| Crystal | Symmetry | Method | V/N [A^3/atom] |
|---|---|---|---|
| BaSrHfNbO6 | F-43m | MACE-MPA-0 (machine-learned potential) | 14 |